Simulation summary

## Σ21 (4-21)[11-2] symmetric tilt grain boundary in diamond-cubic Ge
DFT-r2SCAN results
smallest Ge-Ge interatomic spacing: 2.37 angstrom